GGA-PBEsol run on trigonal GaInScN₃ (P3m1) finished: bulk elastic modulus = 203 GPa
LDA run on rhombohedral SrC₆ (R3̄m) finished: bulk elastic modulus = 153 GPa